Computed values

With r2SCAN+D3(BJ), we obtain for Mo3S2SeTe3 (space group Cm) (at p = 2 GPa) a distance from molybdenum to the furthest atom in its first coordination sphere of 2.721 Å and a volumetric change of -4.218 %.

With PBEsol, we obtain for tetragonal yttrium orthoniobate (space group I41/a) (remark: doubtful: the cell is unstable against strain in DFT) a C11 of 255.4 GPa, a C12 of 130.7 GPa, a C13 of 68.38 GPa, a C33 of 212.7 GPa and a C44 of 33.02 GPa.

Calculations on SeO2 (space group Pmc21) (+3% uniaxial strain along [010]) with LDA yield a calculated bandgap of 3.70 eV.

With DD-RSH-CAM, we obtain for Mg3ZnO4 (space group I-42m) a calculated minimum vertical band gap of 6.298 eV.

Calculations on Ta2GaC (space group R3m) with LAK yield an atomic volume of 14.6 Å³ per atom.

With PBEsol, we obtain for IrPd3Cu4 (space group P4/mmm) an electrical resistivity at 300 K of 12.9 μΩ·cm.

With r2SCAN, we obtain for Cd5SnS4Se2 (space group P-3m1) (lattice parameters set to Pb5SnS4Se2 values) (remark: without LO-TO splitting) an ω_max(Γ) of 186 cm-1.

Calculations on Cs2K2OI2 (space group I4/mmm) with PBEsol yield a formation energy from the elements of -1.47 eV atom⁻¹.